Computed values

DFT-HSE06 gives BiPoI in No. 156 a computed band gap E_g of 1.14 eV.

DFT-HSE06 predicts that Cs4BaI6 in P4/mmm has a computed band gap E_g of 3.89 eV.